HSE06 hybrid DFT gives tetragonal MnInAlSe4 in I-4 a computed band gap of 2.55 eV.
r2SCAN+rVV10, against HSE06's band edges gives H at an interstitial site (H_i) in monoclinic Cd2Sn2SbAs3 in C2 a formation energy of interstitial H⁺ at the valence-band top of 1.04 eV.
r2SCAN+rVV10 gives Pd(BF4)F in P4/n a density of 4.15 g/cm³, an energy above competing phases of -4 meV/atom and a cohesive energy of 4.51 eV/atom.
r2SCAN+rVV10 gives a (11-21)-oriented hexagonal MgAuGa surface in P-62m a surface energy of 1.05 J/m2.
r2SCAN meta-GGA predicts that a (10-17)-oriented rhombohedral Ti2Mo2C3 surface in R-3m has a surface energy of 1.83 J/m2.
r2SCAN meta-GGA predicts that interstitial H in CaPdSn in Pnma has a binding energy of one added H atom of 0.07 eV, a volume that one added H atom takes up of 2.1 Å³ and a change of the cell's net moment with one H atom added of 0.00 μB.
r2SCAN+U gives a (10-11) slab of dehydrated dioptase (copper(II) metasilicate) an ionization potential of 6.97 eV.
r2SCAN meta-GGA gives a (112)-oriented tetragonal CaCu2Sn2 surface in P4/nmm a work function of 4.09 eV.